Formula  Space group  Functional  Remark  Result
Ti2Ir2SnTe (112)  P-4m2, #115  r2SCAN meta-GGA  -  non-dissociative CH4 adsorption energy with the r2SCAN functional -0.30 eV
Ca2RhH6 (331)  Fm-3m, #225  r2SCAN meta-GGA  -  WF 2.29 eV
Ag8PbMg16CdGa6S32  P-42m  HSE06 hybrid DFT  -  heat of formation -1.06 eV atom⁻¹
ZrVBi  I4/mmm  r²SCAN+rVV10  -  magnetic moment 0.00 μ_B/atom
NiTi(PO4)2  P21/c  r²SCAN+U  -  calculated density 3.69 g/cm^3; ΔE vs. competing phases 43 meV per atom
YScSb  P4/nmm, #129  r²SCAN+rVV10  -  volume 25.4 A^3/atom
ordered In0.5Al0.5Se (110)  I4/mcm, #140  r²SCAN+rVV10  -  VBM depth below vacuum 4.90 eV
Sr16PdSn7O32  P2/m, #10  r²SCANh  -  heat of formation -2.56 eV atom⁻¹
InGaI3  P21/c  r²SCAN+rVV10  -  heat of formation -0.54 eV atom⁻¹
Mg2CdS3  Cmc21  HSE06 hybrid DFT  -  calculated bandgap 3.75 eV
Sm6MoO12  R-3, #148  r²SCAN+rVV10  -  electron effective mass m* 8.45 m_0
Ta2WMo2O14  C2/m, #12  DD-r²SCANH with spin-orbit coupling  -  lowest direct band-to-band transition energy minus band gap in DD-r2SCANH 0.06 eV
V7S13  P-3, #147  r2SCAN meta-GGA  -  calculated density 3.55 g/cm^3; ΔE vs. competing phases 23 meV per atom; cohesion energy 4.63 eV atom⁻¹; DOS at E_F 0.20 per eV per atom
RbHf4Ta2N9  Cmcm, #63  r2SCAN meta-GGA  -  B_0 80 GPa
CaCuN  Pmmm  r2SCAN meta-GGA  -  volume 15.2 A^3/atom
Ta4C3 (10-11)  R3m, #160  r2SCAN meta-GGA  -  surface energy γ 2.70 J m-2
Cs3Zn3BiP2 (111)  Cmcm, #63  r2SCAN meta-GGA  -  surface energy γ 0.30 J m-2
Ti2W  P-3m1, #164  r2SCAN meta-GGA  -  calculated density 9.47 g/cm^3; ΔE vs. competing phases 46 meV per atom; cohesion energy 5.77 eV atom⁻¹; DOS at E_F 1.02 per eV per atom
TiMnIrAl  I-4m2, #119  r2SCAN meta-GGA  -  calculated density 9.28 g/cm^3; ΔE vs. competing phases -16 meV per atom; cohesion energy 5.40 eV atom⁻¹
ordered NaGa0.5Al0.5Se2  I-42m, #121  HSE06 hybrid DFT  -  calculated lowest direct bandgap 3.26 eV; calculated fundamental gap including spin–orbit effects 2.99 eV; calculated density 4.11 g/cm^3; ΔE vs. competing phases 28 meV per atom
Ti4AuGa2Al9  I4/mmm, #139  r2SCAN meta-GGA  -  heat of formation -0.47 eV atom⁻¹
SrIr2O6  P-31m, #162  r2SCAN meta-GGA  -  calculated lowest direct bandgap 0.44 eV
Sr3AlP3  P6_3/m, #176  r2SCAN meta-GGA  -  magnetic moment 0.00 μ_B/atom
Y11Ta4TcO28  P1  r2SCAN meta-GGA  the magnetic order is undecided  maximum on-site magnetic moment 2.27 μ_B; saturation magnetization 0.08 T; E(lowest non-FM order) − E(FM) -1 meV per magnetic atom